cubic Ba₄Cu (space group Pm3̄m, cubic) by HSE06 → calculated E_gap 0.0 eV
BeCdGe2As4 (space group I-4), +2% uniaxial strain along [001], other dimensions held by HSE06 → calculated E_gap 0.9 eV